DFT results

[r²SCAN ΔSCF] low-density amorphous InGaZnO₄ (5.53 g/cm³), O atom (neighbours Ga at 1.85 Å (which has 4 O), Zn at 2.06 Å (5 O), In at 2.18 Å (5 O); 1.74 Å from the defect) at an O vacancy (charge +2; the missing O was bonded to 2 In and 2 Zn; nearest metals In at 2.0 Å, Zn at 2.5 Å, In at 2.6 Å, Zn at 3.1 Å and Zn at 3.3 Å) (remark: not checked against measurements; a learned potential made the glass; includes a lasting rearrangement of the glass; without the cell's charged background, about 0.2 eV higher per unit of positive charge): core-level O 1s binding-energy shift (relative to its element's mean in the defect-free film) = 0.03 eV
[PBEsol ΔSCF on HSE06 geometries] HfO2/SiO2 on Si0.75Ge0.25(001) strained to Si, O atom (bonded to 2 Si at 1.61 to 1.62 Å with an angle of 137°; 4.0 Å from the defect's centre; 2.1 Å into the amorphous SiO2 from the SiO2/HfO2 interface nearest the channel's upper face) at interstitial H (charge -1; 2.2 Å into the amorphous SiO2 from the Si0.75Ge0.25/SiO2 interface at the channel's upper face) in a stack (remark: atoms' shifts narrowly missed their lab check; one small model of the interface; the alloy is an ordered stand-in; includes a wider rearrangement of the stack; atoms move off their sites): core-level O 1s binding-energy shift (relative to the mean line inside the amorphous SiO2 on the channel's upper face without the defect) = -0.02 eV, initial-state part of the O 1s shift (relative to the mean line inside the amorphous SiO2 on the channel's upper face without the defect) = -0.11 eV, final-state (screening) part of the O 1s shift (relative to the mean line inside the amorphous SiO2 on the channel's upper face without the defect) = 0.09 eV
[HSE06 ΔSCF] SiO2 on Si(001), O atom (bonded to 2 Si at 1.60 to 1.65 Å with an angle of 129°; 3.4 Å from the defect's centre; 1.4 Å into the amorphous SiO2 from the interface) at a Si dangling bond (backed by three Si, a model of the Pb1 centre) (charge -1; 0.4 Å into the Si from the interface) in a stack (remark: atoms' shifts narrowly missed their lab check; one small model of the interface): core-level O 1s binding-energy shift (relative to the mean line inside the amorphous SiO2 without the defect) = -1.54 eV
[PBEsol ΔSCF on r²SCAN+rVV10 geometries] (101)-oriented α-cristobalite SiO₂ with 4.9 × 10¹⁴ surface Si-CH₃ groups/cm², O atom (in O3; bonded to O, and to C of the surface) of reacted O3 (turned into CH3O3 (with CH3 from the slab, on Si)), adsorption density 0.61 nm⁻² (remark: not checked against measurements; other products may be lower; less sure, as electrons probably drifted into a level that the hole pulls down): core-level O 1s binding-energy shift (relative to O bonded to O in gaseous O3) = -2.74 eV